Q: What does r2SCAN+rVV10 give for the band of the symmetric Ge-Cl stretch of Cl bonded to Ge (mixed with the Ge-Si stretch of Si bonded to Ge and three Si; motion of the slab's own bonds; one mode per cell) at the reacting site after the step GeCl4(g) → GeCl3* + Cl* (at two bonded surface atoms (bare Si and bare Si)) on Si(110) slab with H atoms on the remaining surface sites (1.3 nm² per periodic cell) (remark: the product may have lower forms)?
A: The average length of the bonds undergoing the stretching vibration is 2.161 Å and the Cartesian force constant of the bonded pair projected onto the bond axis is 12.3 eV/Å².

Task: estimate the r2SCAN+rVV10 result for the band of the symmetric C-H stretch of CH3 bonded to Si (3 modes per cell) at the reacting site after the step SiMe3(NMe2) → SiMe3* + NMe2* on bare α-quartz SiO2(0001), closed by siloxane bridges (1.4 nm² cell) (remark: the product may have lower forms).
Answer: average length of the bonds undergoing the stretching vibration 1.094 Å and Cartesian force constant of the bonded pair projected onto the bond axis 30.2 eV/Å²

Q: What does rev-vdW-DF2 give for the band of the O-H stretch of hydrogen-bonded OH bonded to Si (one mode per cell) at the reacting site after the step O-H* + SiMe3(NMe2) → O-SiMe3* + HNMe2 on β-Si3N4(0001) with 6.0 OH and 6.0 NH per nm² (1.5 nm² cell) (remark: the product may have lower forms)?
A: The average length of the bonds undergoing the stretching vibration is 0.989 Å.

Q: What does PBEsol give for the band of the Hf-O stretch of O bonded to two Hf (mixed with the antisymmetric Hf-O stretch of O bonded to four Hf; one mode per cell) at the reacting site after the step O-H* + Hf(OMe)4 → O-Hf(OMe)3* + MeOH on hydroxylated monoclinic HfO2(-111), with 2.3 terminal OH and 2.3 bridging OH per nm² (1.3 nm² cell) (remark: the product may have lower forms)?
A: The average length of the bonds undergoing the stretching vibration is 2.057 Å.